Simulation summary

When the reaction Ru(tmm)(CO)3 → C7H5O3Ru* + H* (by C-H scission; Ru(tmm)(CO)3 = tricarbonyl(trimethylenemethane)ruthenium) at a full inhibitor layer of butylphosphonic acid (bound by BuPO3H2 → PC4H10O3* + ½ H2; 5.4 per nm²) on bare W(110) (1.48 nm² cell, gas at 10 Pa) is calculated with transition-state theory on r2SCAN+rVV10 (remark: not checked against measurements; from a constrained structure, not a true saddle; the final products' energy is unknown; the inhibitors move aside, over an unknown barrier; with estimated vibrations), the log10(net TOF / s⁻¹) at 150 °C, without competing reactions is -53.8, the log10(net TOF / s⁻¹) at 250 °C, without competing reactions is -44.2 and the log10(net TOF / s⁻¹) at 350 °C, without competing reactions is -37.6.